Calculated properties

* a-InGaZnO4 (cooling rate 3 K/ps), O atom (bonded to 1 In, 1 Ga and 2 Zn at 1.85 to 2.21 Å), pristine, quenched model 1: r²SCAN with semicore states (remark: such values missed their lab check; a learned potential made the glass) ¹⁷O quadrupolar coupling constant C_Q 3.22 MHz